{"compound": "Rh5W3", "space_group": "Amm2", "system": "at 3 GPa", "method": "PBEsol", "DOS near E_F (about ±0.2 eV) [states/eV per atom]": 0.779}
{"compound": "Nb2V", "space_group": "P-3m1", "method": "LAK", "DOS near E_F (about ±0.2 eV) [states/eV per atom]": 1.567}
{"compound": "Sc3O", "space_group": "P6322", "method": "HSE06", "DOS near E_F (about ±0.2 eV) [states/eV per atom]": 0.716}
{"compound": "In2AsSb", "space_group": "P4/nmm", "method": "LDA", "DOS near E_F (about ±0.2 eV) [states/eV per atom]": 0.390}
{"compound": "Mg2Sc2Zr", "space_group": "I4/mmm", "method": "TM", "DOS near E_F (about ±0.2 eV) [states/eV per atom]": 0.854}
{"compound": "AlGaZn2Ce", "space_group": "Imm2", "method": "PBEsol", "remark": "doubtful", "DOS near E_F (about ±0.2 eV) [states/eV per atom]": 2.011}
{"compound": "BaY", "space_group": "P63/mmc", "method": "HISS+SOC", "DOS near E_F (about ±0.2 eV) [states/eV per atom]": 1.547}
{"compound": "In4CuAu", "space_group": "P4/mmm", "system": "+1% biaxial strain in the (110) plane", "method": "r2SCAN+SOC", "DOS near E_F (about ±0.2 eV) [states/eV per atom]": 0.329, "energy difference ΔE with respect to the unstrained lattice [meV/atom]": 1.222, "avg. in-plane stress (+ = tension) [GPa]": 0.989}
{"compound": "Sc2Si", "space_group": "P-3m1", "method": "HSE06+D3(BJ)", "DOS near E_F (about ±0.2 eV) [states/eV per atom]": 0.691, "mean Fermi speed [10⁵ m/s]": 2.453}
{"compound": "SnNi", "space_group": "P213", "method": "PBEsol", "DOS near E_F (about ±0.2 eV) [states/eV per atom]": 0.434}
{"compound": "GaNiO3", "space_group": "P63/mmc", "method": "HSE06", "remark": "doubtful: the run may have ended in a false, metastable or unconverged electronic or spin state", "DOS near E_F (about ±0.2 eV) [states/eV per atom]": 0.146, "electron spin polarization in an energy window around E_F [%]": 100}
{"compound": "Si3CSn2", "space_group": "Imm2", "system": "-0.75% biaxial strain in the (100) plane", "method": "rVV10", "DOS near E_F (about ±0.2 eV) [states/eV per atom]": 0.135}
{"compound": "Sn2Se3", "space_group": "R-3m", "system": "on the lattice of Sn2Te3", "method": "SCAN+rVV10", "remark": "doubtful", "DOS near E_F (about ±0.2 eV) [states/eV per atom]": 0.252}
{"compound": "Au8VNb", "space_group": "Cmmm", "method": "HSE06", "DOS near E_F (about ±0.2 eV) [states/eV per atom]": 0.342, "electron spin polarization in an energy window around E_F [%]": -18.12, "max. atomic spin moment m_s [Bohr magnetons]": 2.076}
{"compound": "Al3PtLa2", "space_group": "R-3m", "system": "at 2 GPa", "method": "r2SCAN+SOC", "DOS near E_F (about ±0.2 eV) [states/eV per atom]": 0.498}
{"compound": "Ti3MoCu2", "space_group": "P-3m1", "method": "revTPSS", "DOS near E_F (about ±0.2 eV) [states/eV per atom]": 1.105}